DFT results

[DFT-LDA] A15 V3Pb, +0.8% strain applied along the [111] axis: DOS near EF (about ±0.2 eV) = 1.323 states/eV per atom, E_strain = 0.113 meV/atom, uniaxial normal stress (compression negative) = 0.408 GPa
[DFT (PBE)] Al2AsSb [No. 115], -1% strain applied along the [110] axis: theoretical band gap Eg = 0.70 eV
[DFT (PBE)] ZrTiSi2 [Pmn21], at 2.5 GPa: DOS near EF (about ±0.2 eV) = 0.303 states/eV per atom
[WC] LiAu3 [No. 139]: DOS near EF (about ±0.2 eV) = 0.224 states/eV per atom, Fermi-surface average of vF = 11.32 10⁵ m/s